Computed values

Within DFT (r2SCAN), tetragonal P42/nmc Hf0.5Zr0.5O2 with Sn substituting 12.5% of the cations (σ = 0, single SQS configuration, Hf14Zr14Sn4O64) (remark: the same calculation in r2SCAN+rVV10 missed its lab check) is found to have an E − E_Pca2_1 of 41.9 meV per formula unit.
Ga,Ta co-doped antipolar orthorhombic Pbca ZrO2 with 6.25% Ga and 6.25% Ta on the cation sites (σ = 0, single SQS configuration, Zr28Ga2Ta2O64) was studied in HSE06 on r²SCAN+rVV10 geometries (remark: not checked against measurements), where its E − E_Pca2_1 equals 14.0 meV per formula unit.
antipolar orthorhombic (Pbca) Hf0.5Zr0.5O2 with In on 12.5% of the cation sites and Nb on 12.5% of the cation sites (stress-free, one quasi-random Hf12Zr12In4Nb4O64 cell) was studied in r²SCAN+rVV10 (remark: not checked against measurements), where its E − E_Pca2_1 equals -14.4 meV per formula unit.
Within DFT (PBEsol), tetragonal P42/nmc Hf0.5Zr0.5O2 co-doped with Gd on 6.25% of cation sites and F on 3.12% of anion sites (σ = 0, single SQS configuration, Hf15Zr15Gd2O62F2) (remark: the same calculation in r2SCAN+rVV10 missed its lab check) is found to have an E − E_Pca2_1 of 41.8 meV per formula unit.
tetragonal P42/nmc HfO2 co-doped with Ta on 6.25% of cation sites and N on 3.12% of anion sites (σ = 0, single SQS configuration, Hf30Ta2O62N2) was studied in DFT (r2SCAN) (remark: the same calculation in r2SCAN+rVV10 missed its lab check; the tetragonal cell is distorted, and is tetragonal only on average), where its E − E_Pca2_1 equals 63.3 meV per formula unit.
Within DFT (PBEsol), tetragonal (P42/nmc) HfO2 with Sc on 6.25% of the cation sites and Nb on 6.25% of the cation sites (stress-free, one quasi-random Hf28Sc2Nb2O64 cell) (remark: the same calculation in r2SCAN+rVV10 missed its lab check) is found to have an E − E_Pca2_1 of 64.5 meV per formula unit.
Within HSE06 on r²SCAN+rVV10 geometries, oxygen-deficient antipolar Pbca HfO2 with cation fractions of 6.25% Y and 3.12% Si compensated by vacancies at 1.56% of the oxygen positions (σ = 0, single SQS configuration, Hf29Y2SiO63) (remark: not checked against measurements) is found to have an E − E_Pca2_1 of -2.8 meV per formula unit.
tetragonal (P42/nmc) ZrO2:Zn with Zn at a cation-site fraction of 6.25% and compensating V_O at an O-site fraction of 3.12% (σ = 0, single SQS configuration, Zr30Zn2O62) was studied in DFT (LDA) (remark: the same calculation in r2SCAN+rVV10 missed its lab check), where its E − E_Pca2_1 equals -32.1 meV per formula unit.
Within DFT (PBEsol), antipolar orthorhombic (Pbca) HfO2 with W on 6.25% of the cation sites and compensating vacancies on 3.12% of the cation sites (stress-free, one quasi-random Hf29W2O64 cell) (remark: not checked against measurements) is found to have an E − E_Pca2_1 of -10.4 meV per formula unit.
Within DFT (LDA), antipolar orthorhombic (Pbca) ZrO2 with Y on 6.25% of the cation sites and compensating vacancies on 1.56% of the O sites, with the dopants filling adjacent cation planes in turn, normal to the polar phase's c axis (fully relaxed Zr30Y2O63 supercell) (remark: not checked against measurements) is found to have an E − E_Pca2_1 of -10.8 meV per formula unit.
Within HSE06 on r²SCAN+rVV10 geometries, Lu,Nb co-doped antipolar orthorhombic Pbca HfO2 with 12.5% Lu and 12.5% Nb on the cation sites (σ = 0, single SQS configuration, Hf24Lu4Nb4O64) (remark: not checked against measurements) is found to have an E − E_Pca2_1 of -9.6 meV per formula unit.
Within DFT (LDA), tetragonal (P42/nmc) HfO2:Sr with Sr at a cation-site fraction of 3.12% and compensating V_O at an O-site fraction of 1.56% (σ = 0, single SQS configuration, Hf31SrO63) (remark: the same calculation in r2SCAN+rVV10 missed its lab check; the tetragonal cell is distorted, and is tetragonal only on average) is found to have an E − E_Pca2_1 of 37.6 meV per formula unit.
Within HSE06 on r²SCAN+rVV10 geometries, t-ZrO2 (space group P42/nmc) co-doped with 3.12% Gd and 3.12% Sc on cation sites plus 1.56% compensating V_O per O site (σ = 0, single SQS configuration, Zr30GdScO63) (remark: the same calculation in r2SCAN+rVV10 missed its lab check) is found to have an E − E_Pca2_1 of 5.9 meV per formula unit.
Within HSE06 on r²SCAN+rVV10 geometries, non-polar orthorhombic (Pbcn) HfO2 with V on 12.5% of the cation sites and compensating vacancies on 3.12% of the cation sites (stress-free, one quasi-random Hf27V4O64 cell) (remark: not checked against measurements) is found to have an E − E_Pca2_1 of -36.4 meV per formula unit.
La+Nb co-substituted HfO2 with the tetragonal P42/nmc structure (cation-site fractions: 6.25% La, 6.25% Nb) (σ = 0, single SQS configuration, Hf28La2Nb2O64) was studied in r²SCAN+rVV10 (remark: this method missed its lab check; the tetragonal cell is distorted, and is tetragonal only on average), where its E − E_Pca2_1 equals 38.3 meV per formula unit.
orthorhombic Pbca (antipolar) ZrO2 doped with Si at a 3.12% cation-site fraction and made O-deficient by uncompensated vacancies on 3.12% of O sites (σ = 0, single SQS configuration, Zr31SiO62) was studied in DFT (r2SCAN) (remark: not checked against measurements), where its E − E_Pca2_1 equals -14.4 meV per formula unit.